r2SCAN run on monoclinic HfO2 (P21/c), Ca on Hf's site next to interstitial Cu, charge +1 (remark: such values missed their lab check, which had only other elements) finished: ΔEB(Hf 4f) w.r.t. perfect bulk (initial-state approx., 1 atom, 3.1 Å from defect center) = 0.37 eV, ΔEB(Hf 4f) w.r.t. perfect bulk (initial-state approx., 1 atom, 3.4 Å from defect center) = 0.41 eV, ΔEB(Hf 4f) w.r.t. perfect bulk (initial-state approx., 1 atom, 3.9 Å from defect center) = 0.45 eV